{"formula": "CsAgGeF6", "sg": "#149", "xc": "r2SCAN shifted to the HSE06 gap", "static refractive index n(0)": 1.42, "electronic part of the relative permittivity (εel)": 2.01, "index of refraction at 589 nm": 1.42, "long-wavelength birefringence": 0.005, "birefringence Δn at 589 nm": 0.005, "Abbe number": 81}